DFT results

1. rhombohedral PtCoO2(0001)/cubic ScNi2(111): r²SCAN+rVV10 work of separation 6.77 J/m², shortest distance across 2.56 Å, contact potential 1.55 eV
2. cubic Ti3AlC(111)/orthorhombic CsS(010) interface: r²SCAN+rVV10 with HSE06 band edges (remark: this method failed a lab check: a barrier's change between two metals on one substrate) electron barrier 2.24 eV, hole barrier 0.46 eV
3. cubic ruthenium aluminide (100)/hexagonal YCu5(10-10): r²SCAN+rVV10 work of separation 4.04 J/m², shortest distance across 2.48 Å, contact potential 1.16 eV
4. amorphous alumina covered by Mo3Ti: r²SCAN with HSE06 band edges (remark: a learned potential made the glass; doubtful) hole barrier 4.468 eV
5. C substituting for Si at the type-A CoSi2(111)/Si(111) interface, incorporated dose: 1.95x10^14 at/cm2: r2SCAN meta-GGA (remark: another sort of site lies lower; a lone dopant may differ; an idealized interface; this method failed its lab check) electron barrier 0.25 eV, hole barrier 0.52 eV
6. nickel(111)/sodium chloride (110) interface: r²SCAN+rVV10 spacing 2.46 Å
7. tetragonal Sm2O2Te(103)/cubic YAG(110): r²SCAN+rVV10 shortest distance across 1.83 Å
8. Ta(110) on AlF3(11−20) (rhombohedral trifluoride structure): r²SCAN+rVV10 with HSE06 band edges electron barrier 3.45 eV